amorphous HfO2 with 6.7 OH/nm², reaction O-H* + HfCp(OMe)3 → O-Hf(C5H5)(OMe)2* + MeOH (HfCp(OMe)3 = (cyclopentadienyl)trimethoxohafnium) at a full inhibitor layer of (dimethylamino)trimethylsilane (bound by SiMe3(NMe2) + H* → SiC3H9* + C2H7N; 2.5 per nm²), less one molecule per cell,, supercell area of 1.19 nm² | rev-vdW-DF2//r²SCAN+rVV10 (remark: not checked against measurements; one patch of a glass that a learned potential made) | apparent barrier (transition state vs. separated reactants): -0.38 eV | activation barrier from the adsorbed state: 0.82 eV | transition-state energy difference between the inhibited and uninhibited surfaces (inhibited − uninhibited, each at its best site): 1.12 eV | reaction energy from the separated reactants to the separated products: 0.04 eV